Calculated properties

1. La2SeS2 (space group Pnma): r2SCAN crystal density 5.33 g/cm³, decomposition energy ΔEd (compound minus competing phases) -9 meV/atom, cohesive energy (E_coh) 5.73 eV per atom